Simulation summary

## Ge(111) with 1 ML on-top Cl (one per top Ge) and 2.4 O/nm² adsorbed, cell area 1.25 nm²
r²SCAN+rVV10 results
remark: a rebuilt layer, which a real surface needn't reach; this method missed its lab check on level shifts
E_HOMO of the slab's top half (vs. vacuum level): -6.18 eV
lowest empty level of the top half of the slab, measured from vacuum: -5.31 eV

## tetragonal SrTiO3(001) (SrO termination), clean at the outset, after O→F exchange of 0.8 O per nm² with 2 F per O removed, cell area 1.21 nm²
r²SCAN+rVV10 results
E_HOMO of the slab's top half (vs. vacuum level): -4.72 eV
lowest empty level of the top half of the slab, measured from vacuum: -2.22 eV

## HCl-exposed β-Si3N4(10-10) with 4.5 NH2/nm² and 4.5 NH/nm², after 4.5 HCl/nm² had adsorbed, cell area 1.32 nm²
HSE06//r²SCAN+rVV10 results
E_HOMO of the slab's top half (vs. vacuum level): -6.20 eV
lowest empty level of the top half of the slab, measured from vacuum: -1.03 eV

## initially bare GaAs(110), after adsorbing 17.7 Cl per nm², 1.35 nm² cell
r²SCAN+rVV10 results
remark: a rebuilt layer, which a real surface needn't reach; this method missed its lab check on level shifts
E_HOMO of the slab's top half (vs. vacuum level): -7.12 eV
lowest empty level of the top half of the slab, measured from vacuum: -5.78 eV

## rearranged form of fluorinated α-Al2O3(1-102), with terminal F and bridging F, after replacing 4.9 O per nm² by 2 F each, cell area 1.22 nm²
HSE06//r²SCAN+rVV10 results
remark: a rebuilt layer, which a real surface needn't reach
E_HOMO of the slab's top half (vs. vacuum level): -10.15 eV
lowest empty level of the top half of the slab, measured from vacuum: -2.81 eV

## initially clean amorphous HfO2 after adsorption of 7.5 HCl/nm², cell area 1.20 nm²
HSE06//r²SCAN+rVV10 results
remark: a rebuilt layer, which a real surface needn't reach; one patch of a glass that a learned potential made
E_HOMO of the slab's top half (vs. vacuum level): -8.81 eV
lowest empty level of the top half of the slab, measured from vacuum: -3.45 eV

## MgO(111) (hydroxylated, initial bridging OH: 13.1 nm⁻², HCl adsorbed: 4.4 nm⁻²), cell area 0.92 nm²
HSE06//r²SCAN+rVV10 results
remark: a rebuilt layer, which a real surface needn't reach
E_HOMO of the slab's top half (vs. vacuum level): -7.94 eV

## GaN(10-10) whose top Ga and N atoms carry one OH and one H respectively, after F has displaced 1.0 OH per nm², cell area 0.99 nm²
r²SCAN+rVV10 results
E_HOMO of the slab's top half (vs. vacuum level): -6.74 eV
lowest empty level of the top half of the slab, measured from vacuum: -3.82 eV